Calculated properties

1. AuCu3-type TmIn3: RPBE heat of formation -0.3 eV/atom